At the PET-OMat-S (machine-learned potential) level, YScSb₄ (#38) (-2.4% (100) biaxial strain) shows a volume of 25.7 Å3/atom.
According to PBEsol+D3+SOC, In2TeSe (R3m) has a calculated band-gap energy of 0.00 eV.